| crystal | symmetry | theory | remark | highest phonon wavenumber at q = 0 (without LO–TO splitting) [cm-1] |
|---|---|---|---|---|
| TaV₂CN₂ | No. 8 | PBEsol | without LO-TO splitting | 745 |